According to r2SCAN with HSE06 band edges, the Cr_i defect in ordered Ga0.75Al0.25P (P-43m) (chemically ordered alloy) (remark: a lower state may be missing; a charge may not be stable) has a highest stable charge of 2 e.

According to r2SCAN, Fd-3m Ge_(1−x)Cd_x with x = 0.781% (3.4×10²⁰ substitutional Cd atoms per cm³) (neutral dopants arranged periodically, fixed undoped r2SCAN cell, without spin-orbit interaction, Ec evaluated at L) (remark: not checked against measurements) has a Fermi level below the valence band edge (undoped host with as many holes in jellium) of 0.327 eV.

At the ωB97M-V//r2SCAN+rVV10 level, the reaction O-H* + W(NtBu)2(NMe2)2 → O-W(NtBu)2(NMe2)* + HNMe2 (first ligand exchange) on hydroxylated monoclinic HfO2(-111), with 2.3 terminal OH and 2.3 bridging OH per nm² (1.31 nm² cell) (remark: r2SCAN+rVV10 missed its lab check on barriers; a lower path may exist; the path ends above the lowest product, and the step's own rise may be far lower) shows an overall barrier (largest rise from any state to a later one, desorption included) of 1.25 eV.

At the rev-vdW-DF2 level, the band of the Hf-O stretch of OH bonded to Hf (one mode per cell) at the reacting site before the step Hf-O-H* + Hf(NMe2)4 → Hf-O-Hf(NMe2)3* + HNMe2 (earlier: HfCl4 binds at O-H and loses Cl as HCl, then H2O replaces the grafted group's Cl with OH, releasing HCl (three times)) on α-cristobalite SiO2(101) slab bearing 4.9 single silanols (≡Si-OH) per square nanometer of surface (1.6 nm² supercell) (remark: such values missed their lab check in r2SCAN+rVV10; less sure, as it couples to atoms that were held) shows a harmonic wavenumber of 685 cm-1.

At the r2SCAN on HSE06 geometries level, a nearest-neighbor In_Ga–V_Ga pair in β-Ga2O3 (charge -2, spin 1/2, on the Ga site with 4 O at a mean 1.84 Å and the Ga site with 6 O at a mean 2.00 Å, about Cs symmetry, nucleus: O with 2 Ga at 1.97 to 1.98 Å, with the most spin) shows a quadrupole coupling eQVzz/h of ¹⁷O of -13.8 MHz and a net spin on the atom (in its Voronoi cell) of 0.886 electrons.

At the r2SCAN on HSE06 geometries level, the Ca_i defect in Si (charge 0, spin 1, about C3v symmetry, nucleus: Ca with 10 Si at 2.56 to 2.82 Å, part of the defect and with the most spin) (remark: probably depends on the cell's size) shows a quadrupole coupling eQVzz/h of ⁴³Ca of -0.34 MHz and a net spin on the atom (in its Voronoi cell) of 0.118 electrons.

At the r2SCAN level, a Ga atom (with a share of the trapped electrons; neighbours O at 1.89, 1.94, 1.98 and 2.06 Å; nearest metal In at 2.71 Å; 2.72 Å from the defect) at an O vacancy holding one H (charge -1; as H on metal; the missing O was bonded to 4 In; nearest metals In at 2.0 Å, In at 2.5 Å, In at 2.5 Å, Ga at 2.7 Å and In at 3.2 Å) in amorphous In-Ga-Zn oxide (In:Ga:Zn = 10:1:1) (remark: a learned potential made the glass; it may ionize in a larger cell; metals trap two of the electrons, and in HSE06 such forms are almost never as stable as charge +1; includes a lasting rearrangement of the glass) shows a gain of s electrons in the atom's sphere (relative to the same atom without the defect) of 0.06.

According to RPBE on r2SCAN geometries, the Zr_Nb defect in NbSi2 (P6222) (remark: not checked against measurements) has a solution energy (against bulk Zr and bulk Nb) of 0.12 eV.

At the HSE06 level, the Cr_B defect in BN (F-43m) (charge 0, spin 3/2, about C2v symmetry, nucleus: Cr with 4 N at 1.81 to 1.82 Å, part of the defect and with the most spin) (remark: not checked against measurements) shows a quadrupole coupling eQVzz/h of ⁵³Cr of 47.5 MHz and a field-gradient asymmetry η of 0.69.

At the HSE06 level, a regular O site near the GeO2/Ge(001) interface (0.6 Å into the amorphous GeO2 from interface 1, total charge +1, reaction: H in a bond of the channel → H on the interface's O) (remark: one path at one site in one model; an end point may not be fully relaxed; more than one step, with one saddle converged; the path dips below its start; the reactants have a lower arrangement; not checked against measurements) shows a forward barrier of 0.76 eV.

At the PBEsol on HSE06 geometries level, Mg on Al's site next to Mg on Al's site in theta-Al2O3 (C2/m) (charge +1, spin 3/2, on the Al site with 4 O at a mean 1.77 Å and the Al site with 6 O at a mean 1.93 Å, about C1 symmetry, nucleus: Al with 6 O at 1.88 to 1.93 Å, 1.88 Å from the atom with the most spin) (remark: the isotropic part lacks core polarization) shows an isotropic ²⁷Al hyperfine coupling a of -5.83 MHz and an axial ²⁷Al hyperfine coupling b (A∥ = a + 2b) of 0.30 MHz.

According to B2GP-PLYP-D3(BJ)//ωB97X-D3(BJ), the gas-phase ion-pair formation e⁻ + HfF(NMe2)2 → HfF(NMe2)⁻ + NMe2⁺ (rearranged) + e⁻ (remark: not checked against measurements) has a thermochemical threshold energy at 0 K of 9.28 eV.

At the PW6B95-D3(BJ)//ωB97X-D3(BJ) level, the gas-phase abstraction Rh(cod)Cp + F → Rh(cyclo[CH2CH2CHCHCH2CHCHCH])Cp + HF (cod: 1,5-cyclooctadiene) (remark: the same calculation in ωB97M-V missed its lab check on transition metals' reaction enthalpies) shows a reaction enthalpy at 298 K of -198.5 kJ/mol.

According to PBEsol on HSE06 geometries, a nearest-neighbor Cd_Ga–Fe_Ga pair in GaN (charge 0, spin 2, about C1 symmetry, nucleus: Ga with 4 N at 1.93 to 1.95 Å, 3.23 Å from the atom with the most spin) (remark: the isotropic part lacks core polarization) has an isotropic ⁶⁹Ga hyperfine coupling a of 21.2 MHz and an axial ⁶⁹Ga hyperfine coupling b (A∥ = a + 2b) of 2.36 MHz.

According to PBEsol ΔSCF on r2SCAN+rVV10 geometries, a Si atom (bonded to 3 O and C, and to N of the surface) of intact adsorbed Si(nPr)(OMe)3 on clean TiN(100) (coverage 0.56 × 10¹⁴ cm⁻²) (remark: its lab check passed, but had no case like this; the hole is probably overscreened in this small cell) has a core-level Si 2p3/2 binding energy (from the Fermi level, calibrated to one measured line) of 102.41 eV.

According to r2SCAN+rVV10, the band of the C-C stretch of CH bonded to two C (mixed with the bend of CH bonded to two C; the 3rd highest in wavenumber of 3 such; one mode per cell) at the reacting site after the step aniline → NHPh* + H* (aniline dissociates at a bond to H) on adsorbate-free Cu(111) (0.9 nm² supercell) (remark: not checked against measurements; the product may have lower forms) has an infrared intensity (per cell, field normal to the surface) of 0.2 km/mol.

At the PBEsol ΔSCF on HSE06 geometries level, a Ga atom (bonded to 1 O at 1.90 Å and 3 N at 1.91 to 1.94 Å; bonded to the added O; 1.4 Å into the Al0.25Ga0.75N from the interface at the N face (000-1) of Al0.25Ga0.75N) at an N dangling bond (backed by two Ga and one Al) with O in place of the N (charge 0; 1.1 Å into the Al0.25Ga0.75N from the interface at the N face (000-1) of Al0.25Ga0.75N) in a stack of SiO2 on the polar faces of Al0.25Ga0.75N (remark: atoms' shifts narrowly missed their lab check; one small model of the interface) shows a core-level Ga 2p binding-energy shift (relative to the same atom without the defect) of 0.25 eV, an initial-state part of the Ga 2p shift (relative to the same atom without the defect) of 0.13 eV and a final-state (screening) part of the Ga 2p shift (relative to the same atom without the defect) of 0.12 eV.

At the HSE06 on r2SCAN geometries level, a Zn atom (bonded to 3 O and 1 H; to 4 O without the defect; 1.95 Å from the defect) at an O vacancy holding two H (charge +2; as one H on metal and a hydroxyl; the missing O was bonded to 1 Ga and 3 Zn; nearest metals Ga at 1.7 Å, Zn at 2.1 Å, Zn at 2.3 Å, Zn at 2.9 Å and Ga at 3.4 Å) in amorphous ternary oxide containing gallium and zinc in a mole ratio of 1 to 2 (remark: such values missed their lab check; a learned potential made the glass) shows a quadrupole coupling C_Q of ⁶⁷Zn of 39.1 MHz.

At the r2SCAN with semicore states level, an In atom (bonded to 5 O at 2.09 to 2.13 Å) in amorphous ternary oxide containing indium and zinc in a mole ratio of 1 to 2 (undefected host, quenched structure no. 3) (remark: such values missed their lab check, which had only other elements; a learned potential made the glass) shows a quadrupole coupling C_Q of ¹¹⁵In of 291 MHz.

According to DD-r2SCAN + one-dimensional multiphonon theory with HSE06 coupling, the V_As defect in AlAs (M_tot = 1 μ_B at q = 0, M_tot = 0 μ_B at q = -1) (remark: one charge is never the lowest (negative U); other routes probably dominate; such values missed their lab check badly, and real capture can be far faster) has a direct multiphonon capture cross-section at 300 K (electron capture at charge 0) of 4.1e-20 cm².

At the r2SCAN on HSE06 geometries level, a nearest-neighbor Y_Zr–H_i pair in monoclinic ZrO2 (charge +1, spin 1/2, about C1 symmetry, nucleus: Zr with 7 O at 2.06 to 2.31 Å, 2.13 Å from the atom with the most spin) (remark: a lower, rearranged state exists; the isotropic part is numerically unsure by about 3 MHz; the isotropic part lacks core polarization; in a test radical the isotropic part was over 25% off the all-electron value) shows an isotropic ⁹¹Zr hyperfine coupling a of 7.24 MHz.

At the rev-vdW-DF2 level, monolayer HfSe2 on a polar monolayer of α-In2Se3-type Al2Se3 (1×1 on 1×1 cells, the polar layer strained to fit, the polar layer's dipole away from HfSe2, which lies on its sixfold side) (remark: not checked against measurements) shows an electrostatic potential step (vacuum above minus below) of -1.799 V.

According to HSE06+D3(BJ), an O vacancy near the interface of amorphous HfO2 on monolayer WS2 (interface 2, depth 1.6 Å into a-HfO2, 3 hafnium neighbors) (remark: one site in one model; shallow levels aren't counted; the defect moves or rebonds away from this site; a lower structure may be missing) has a stable charge across the gap of monolayer WS2 of 2 e.

According to a mean-field microkinetic model on optB88-vdW//rev-vdW-DF2 (worse than guessing on published processes), a thermal ALD recipe for Ni2Al3 that doses Ni(CO)4 and then AlH3(N(CH3)3) onto the Al-terminated Ni2Al3(10-11) substrate (doses: 10 Pa for 2 s then 100 Pa for 10 s, with 5 s purges) (remark: this model missed its lab check; growth from the precursor alone may be false; the model has no sink for the precursor's carbon, so any that stays limits growth; saturation is unsure, as dense layers rebuild the surface; unlimited, CVD-like growth from an endless supply of gas, off the film's composition, with solid C favoured; the co-reactant alone keeps depositing its own metal) has a net Al growth per cycle (200 °C) of 740000 atoms/nm² and a net Ni growth per cycle (200 °C) of 75 atoms/nm².